{"compound": "tetragonal As₂Ba₂CaF₄Zn₂", "space_group": "I4/mmm", "method": "DFT-r2SCAN", "shear modulus [GPa]": 33, "Young's modulus [GPa]": 83}
{"compound": "orthorhombic IrRh₂", "space_group": "Cmcm", "method": "DFT-r2SCAN", "shear modulus [GPa]": 161, "Young's modulus [GPa]": 412}
{"compound": "hexagonal Si₄TiW", "space_group": "P6₄22", "method": "DFT-r2SCAN", "shear modulus [GPa]": 156, "Young's modulus [GPa]": 368}
{"compound": "trigonal NiSSe", "space_group": "P3m1", "method": "r2SCAN+rVV10", "shear modulus [GPa]": 30, "Young's modulus [GPa]": 79}
{"compound": "orthorhombic HfLu₃N₄", "space_group": "Cmmm", "method": "DFT-r2SCAN", "shear modulus [GPa]": 169, "Young's modulus [GPa]": 401}
{"compound": "rhombohedral Cd₃Ge₂Se₂Te₃", "space_group": "R3m", "method": "r2SCAN+rVV10", "shear modulus [GPa]": 18, "Young's modulus [GPa]": 47}
{"compound": "orthorhombic Al₂BeSe₄", "space_group": "Pnma", "method": "r2SCAN+rVV10", "shear modulus [GPa]": 45, "Young's modulus [GPa]": 113}
{"compound": "triclinic magnesium wolframate (MgWO₄)", "space_group": "P1̄", "method": "DFT-r2SCAN", "shear modulus [GPa]": 17, "Young's modulus [GPa]": 38}